DFT results

At the r2SCAN level, GaScO3 (#185) shows a D_calc of 4.97 g/cm³, an E_hull (compound itself excluded from the hull) of -1 meV/atom and a cohesive energy of 6.05 eV per atom. According to r2SCAN+rVV10, K2MnTe2 (Ibam) has a calculated E_gap of 2.66 eV.